Computed values

| compound | case | method | remark | change in vacuum level on surface modification, aligned to the potential in the slab interior [eV] |
|---|---|---|---|---|
| surface obtained by adsorbing 0.8 HCl per nm² on bare a-HfO2 | in-plane supercell area: 1.20 nm2 | r2SCAN+rVV10 | one patch of a glass that a learned potential made | 0.08 |
| hydroxyl-terminated alpha-Al2O3 (0001) (15.3 bridging OH per nm²) at a HCl coverage of 4.4 per nm² | in-plane supercell area: 1.37 nm2 | RPBE//r2SCAN+rVV10 | - | 2.94 |
| hydroxylated α-quartz SiO2(0001) (9.7 geminal silanols per nm²) with 9.7 OH per nm² exchanged for F | in-plane supercell area: 1.44 nm2 | RPBE//r2SCAN+rVV10 | - | 0.91 |
| initially bare Si0.5Ge0.5(100), with buckled dimers (p(2×2)), after adsorbing 6.5 F per nm² | 1.23 nm² cell | HSE06//r2SCAN+rVV10 | a rebuilt layer, which a real surface needn't reach; one random arrangement of the alloy; r2SCAN+rVV10 missed its lab check on level shifts | 0.94 |
| Si(100) slab with Br surface coverage of 6.8 atoms per square nanometre, built from the bare p(2×2) surface with buckled dimers | in-plane supercell area: 1.18 nm2 | rev-vdW-DF2//r2SCAN+rVV10 | r2SCAN+rVV10 missed its lab check on level shifts | 0.44 |
| rearranged form of amorphous Si3N4 with F and NH, after replacing 2.6 N per nm² by 3 F each | in-plane supercell area: 1.16 nm2 | RPBE//r2SCAN+rVV10 | a rebuilt layer, which a real surface needn't reach; one patch of a glass that a learned potential made | 0.41 |
| initially bare AlN(10-10), after adsorbing 19.4 H per nm² | 0.93 nm² cell | r2SCAN+rVV10 | a rebuilt layer, which a real surface needn't reach | 1.24 |
| reconstructed clean β-Ga2O3(010) surface after adsorption of 7.3 HF molecules per nm² | in-plane supercell area: 1.37 nm2 | RPBE//r2SCAN+rVV10 | a rebuilt layer, which a real surface needn't reach | 0.21 |
| initially bare bixbyite In2O3(111) surface after replacement of 0.6 O/nm² with Br (2 Br per O replaced) | in-plane supercell area: 1.78 nm2 | RPBE//r2SCAN+rVV10 | - | 0.23 |
| HBr-modified wurtzite ZnO(10-10) (0.7 molecules/nm² adsorbed on the clean surface) | in-plane supercell area: 1.34 nm2 | RPBE//r2SCAN+rVV10 | - | 0.12 |
| 4H-SiC(0001), with one H on each top Si atom, after adsorbing 6.1 HCl per nm² | in-plane supercell area: 0.98 nm2 | RPBE//r2SCAN+rVV10 | a rebuilt layer, which a real surface needn't reach; on the hexagonally stacked one of this polytype's two terraces; r2SCAN+rVV10 missed its lab check on level shifts | 0.14 |
| rearranged fluorinated m-ZrO2(-111) with surface F, after HF adsorption to a coverage of 6.0 nm⁻² | in-plane supercell area: 1.33 nm2 | RPBE//r2SCAN+rVV10 | a rebuilt layer, which a real surface needn't reach | -0.29 |
| amorphous InGaZnO4 with OH (rearranged, 3.4 HCl adsorbed per nm²) | in-plane supercell area: 1.16 nm2 | RPBE//r2SCAN+rVV10 | a rebuilt layer, which a real surface needn't reach; one patch of a glass that a learned potential made | 1.25 |
| single-layer MoS2 with 11.5 adsorbed O atoms per nm² | in-plane supercell area: 1.40 nm2 | rev-vdW-DF2//r2SCAN+rVV10 | a rebuilt layer, which a real surface needn't reach | 1.17 |
| clean (110) surface of rutile-phase TiO2 following HBr adsorption to a coverage of 1.7 molecules/nm² | in-plane supercell area: 1.15 nm2 | RPBE//r2SCAN+rVV10 | sensitive to the slab's thickness | 0.32 |
| hydroxylated rutile SnO2(110), with 4.7 terminal OH and 4.7 bridging OH per nm², after adsorbing 1.6 HF per nm² | 1.29 nm² cell | r2SCAN+rVV10 | sensitive to the slab's thickness | -0.08 |
| hydroxylated (111) surface of MgO bearing 13.1 bridging OH groups per nm², following uptake of 8.7 HF molecules per nm² | in-plane supercell area: 0.92 nm2 | r2SCAN+rVV10 | a rebuilt layer, which a real surface needn't reach | 3.33 |
| Ge(100) slab with O surface coverage of 12.5 atoms per square nanometre, built from the bare p(2×2) surface with buckled dimers | in-plane supercell area: 1.28 nm2 | rev-vdW-DF2//r2SCAN+rVV10 | a rebuilt layer, which a real surface needn't reach; r2SCAN+rVV10 missed its lab check on level shifts | 0.16 |